Computed values

With DD-PBE0 on HSE06 geometries, we obtain for the lanthanum-tantalum pair (La_Zr–Ta_Zr) in baddeleyite (zirconium dioxide) (charge -1, spin 1/2, about C1 symmetry, nucleus: Zr with 7 O at 2.05 to 2.27 Å, 3.41 Å from the atom with the most spin) (remark: hardly checked against measurements for such a metal; the isotropic part lacks core polarization) an axial ⁹¹Zr hyperfine coupling b (A∥ = a + 2b) of 0.60 MHz.